Task: estimate the ωB97X-D3(BJ) result for the product complex of the gas-phase ligand exchange Mo((CH3)3CN)2(N(CH3)2)2 + Al(CH3)3 → Mo((CH3)3CN)2(N(CH3)2)(CH3) + Al(N(CH3)2)(CH3)2 (singlet).
Answer: Al-N internuclear distance for the bond formed in going from reactants to products 1.93 Å and Mayer bond order (MBO) of the Al–N bond created during the reaction 0.60